Calculated properties

- hydroxyl-covered monoclinic HfO$_2$($\bar{1}$11) with OH densities of 2.3 nm⁻² (terminal) and 2.3 nm⁻² (bridging), surface Hf atom (bonded to 7 O; 1.8 Å below the adsorbate-free surface's top heavy atom) beside reacted acetic acid (split into C2H3O2 (on Hf) and H (on O)), coverage 0.76 per nm²: r²SCAN+rVV10 (remark: other products may be lower) shortest bond length Hf-O 2.05 Å, longest bond length Hf-O 2.28 Å